[HSE06 ΔSCF on r2SCAN geometries] amorphous In-Ga oxide (In:Ga = 1:2), O atom (neighbours Ga at 1.82 Å (which has 4 O), In at 2.12 Å (6 O), In at 2.15 Å (6 O)), defect-free, quenched sample 6 (remark: not checked against measurements; a learned potential made the glass): core-level O 1s binding-energy shift (relative to its element's mean in the defect-free film) = -0.74 eV
[RPBE//r2SCAN+rVV10] bare cubic TaN(100), distorted, etch step XeF2(g) → 2 F (each on 1 Ta) + Xe (near the surface, with no covalent bond to it) (XeF2 breaking its Xe-F bond), 1.54 nm² cell (remark: not checked against measurements; its electronic state is in doubt; the ideal slab's distortion is peculiar to this cell): reaction energy (from the separated reactants to the product) = -6.89 eV
[optB88-vdW//rev-vdW-DF2] surface reaction HCOOH* → HCO* + OH* on Mo(321) precovered with 2.4 (Cp)/nm², lateral cell area: 1.67 nm² (remark: the same calculation in rev-vdW-DF2 missed its lab check on clean surfaces' barriers; the layer has a lower arrangement that the search missed; any barrier to entering the layer is left out): energy of the transition state relative to the gas-phase reactant = -1.65 eV
[HSE06 on r2SCAN geometries] low-density amorphous InGaZnO4 (5.24 g/cm³), O atom (bonded to 2 In and 1 Ga; 2.60 Å from the defect) at an O vacancy with one H 2.5 Å away (charge -1; as H on metal; the missing O was bonded to 1 In and 2 Zn; the metals nearest to the vacant site are Zn at 1.2 Å, In at 1.9 Å, Zn at 2.8 Å, Ga at 3.1 Å and Ga at 3.4 Å) (remark: such values missed their lab check; a learned potential made the glass; metals trap two of the electrons, and in HSE06 such forms are almost never as stable as charge +1): quadrupole coupling C_Q of ¹⁷O = 4.16 MHz
[r2SCAN+rVV10//rev-vdW-DF2] Rh(CH2CHCH2)(CO)2_ads → Rh(CH2CHCH2)(CO)_ads + CO_ads on the Al/Rh-terminated (110) face of RhAl (areal density of preadsorbed Rh = 15.8 nm⁻²), lateral cell area: 1.01 nm² (remark: the same calculation in rev-vdW-DF2 missed its lab check on clean surfaces' barriers): energy of the transition state relative to the gas-phase reactant = -4.07 eV, energy of the transition state less that on the clean surface, both relative to the gas = -1.01 eV
[r²SCAN] monoclinic hafnium oxide, Li in an interstitial position next to a Sr substitutional on Hf, net magnetization 1 μB (q = 0), 0 μB (q = -1), metastable geometry for q = -1 (remark: one charge is never the lowest (negative U); the host also self-traps holes; such energies were too low in their lab check): vertical photoionization energy (hole release from charge 0) = 1.77 eV
[LAK on r2SCAN geometries] amorphous-phase Ga2O3, O atom (bonded to 3 Ga; 2.63 Å from the defect) at an O vacancy holding one H (charge +1; as H on metal; the missing O was bonded to 3 Ga; nearest metals Ga at 1.7 Å, Ga at 1.9 Å, Ga at 2.3 Å, Ga at 3.0 Å and Ga at 3.7 Å) (remark: such values missed their lab check; a learned potential made the glass): quadrupole coupling C_Q of ¹⁷O = 5.41 MHz
[B3LYP-D4/C-PCM] the second transition state in the aqueous oxidation of the Si-Si bond of SiF2-Si on an edge of a ten-atom cage cut from silicon and capped with H, as on a (100) face (a cluster model of silicon) by H2O2 with HCl, 3 further explicit waters, etchant at 1 mol/L, its parts already together, multistep oxidation; at this point: 2 Si-O bonds form, Si-Si breaks, O-O breaks and H transfer: Si-Si distance (bond to the leaving group) = 2.425 Å, magnitude of the imaginary frequency = 388 cm-1, Si-O distance (forming bond) = 2.858 Å, angle between the forming bond and the bond to the leaving group = 105 degrees
[r²SCAN] B substituting for Si at the metastable form of the coincidence interface of C54 TiSi2(001) with N-terminated TiN(111), substituting for Si 1.1 Å from the interface plane, one solute atom per 1.38 nm², matched at 7:19 surface cells, rotated by 4.2°, TiN strained by -3.1% and -3.6%, with a the shortest axis and c the longest (remark: not checked against measurements; an idealized interface, with no sites tried inside the TiN; the clean interface may be only metastable): segregation energy from a substitutional site in bulk TiSi2 (negative if bound) = -1.29 eV
[one-shot HSE06 on r2SCAN+rVV10 orbitals and geometries] substrate-free Hf0.5Zr0.5O2 film with a thickness of 8 cation layers, cut parallel to the (110) plane of the polar Pca21 crystal, polar c axis, alternating Hf and Zr planes, 1 O adsorbed as peroxide on each surface per 37 Å² cell (remark: not checked against measurements; the k-mesh can miss a band edge): electron affinity (from the bulk band edge, mean of both faces) = 2.32 eV
[HSE] hexagonal boron nitride, N-site vacancy next to an Al substitutional on B, at the measured lattice, charge 0, spin 1/2, about C2 symmetry, nucleus: N with 3 B at 1.44 to 1.45 Å, 3.78 Å from the atom with the most spin, mean of 2 alike: principal ¹⁴N hyperfine value (smallest in size) = 0.79 MHz, principal ¹⁴N hyperfine value (middle in size) = 0.85 MHz, principal ¹⁴N hyperfine value (largest in size) = 1.38 MHz, core-polarization part of the isotropic ¹⁴N hyperfine coupling = -0.08 MHz
[HSE06 (partly with r2SCAN force constants) + T-matrix] rutile GeO2 (P42/mnm), vacancy on Ge's site, charge -4 (remark: not checked against measurements; the defect's scattering is probably a little low; a charged defect's resonance can depend on the cell's size; the change in the bonds probably reaches beyond the atoms calculated; a lower structure may have been missed; this charge state may not be the stable one): lowest resonant phonon-scattering frequency (sharp or broad, from the scattering phase shifts) = 4.6 THz